Computed values

compound, symmetry, case, functional, remark, electronic DOS in a window of about ±0.2 eV centered on the Fermi energy [states/eV per atom]
Nb₈Ga, "Fmmm, no. 69", -, r²SCAN, -, 0.885
Pt₂Al₃, "I4/mmm, no. 139", -, rMGGAC, -, 0.221
Nb₃W₅, "Pmm2, no. 25", -, HSE06, -, 0.624
MoRh₂, "Cmcm, no. 63", cell parameters taken from MoPd₂, HISS, -, 0.617
Ti₃Ga, "Cmcm, no. 63", cell parameters taken from Ti₃Si, r²SCAN, "doubtful: the average over energy may be far from the value at the Fermi level itself, and can even change the other way", 0.765
SiSn, "P4̄m2, no. 115", -, r²SCAN, -, 0.031
NiAg₄Cu₂, "I4/mmm, no. 139", -, vdW-DF-cx, -, 0.381
ZnP2, P63/mmc, on the lattice of HgP2, PBEsol, -, 0.144